- product complex (PC) of the gas-phase protolysis reaction RhF6 + (CH3)3CNH2 → Rh((CH3)3CNH)F5 + HF, quartet state: ωB97X-D3(BJ) Rh-F internuclear distance for the bond broken in going from reactants to products 3.59 angstrom, Mayer bond index of the Rh-F bond that the reaction cleaves 0.00, H-N internuclear distance for the bond broken in going from reactants to products 2.72 angstrom, Mayer bond index of the H-N bond that the reaction cleaves 0.00, Rh–N distance (bond formed in the reaction) 2.03 angstrom, Mayer bond order for the rhodium–nitrogen bond established in the course of the reaction 0.63
- near-interface V_O–H complex for SiO2 on Si0.75Ge0.25(001) pseudomorphically strained to Si, at a depth of 5.6 Å in amorphous SiO2 from interface 1: hybrid DFT (HSE06) (remark: one site in one model; not checked against measurements) hydrogen binding energy relative to the interstitial 5.4 Å inside amorphous SiO2, with the Fermi level at the Si0.75Ge0.25 valence band maximum (positive if bound) 1.38 eV, H binding energy, EF at the center of the Si0.75Ge0.25 band gap, reference interstitial H 5.4 Å into amorphous SiO2, positive when bound 1.38 eV, H dissociation energy to an interstitial site 5.4 Å into a-SiO2, EF at the Si0.75Ge0.25 CBM (positive if bound) 1.05 eV
- Co_i in amorphous La2Hf2O7, averaged over the lowest-energy site in each cell: HSE06 on r²SCAN geometries (remark: not checked against measurements; a learned potential made the glass; an electronic state is unsure) (0/1-) charge transition level above the VBM 4.54 eV
- TS1 for Zr–O cleavage by H3PO4 in the ZrO2 cluster model Zr(OH)F2-OZr(OH)3 in aqueous solution, 3 further explicit waters, etchant at 1 mol/L, a path on which the metal first binds the new group; at this point: Zr-O forms: B3LYP-D4/C-PCM Zr–O distance to the leaving group 1.954 angstrom, unsigned wavenumber of the imaginary mode 57 cm-1, length of the forming Zr–O bond 3.248 angstrom, angle between the incoming and leaving groups at the reaction center 70 degrees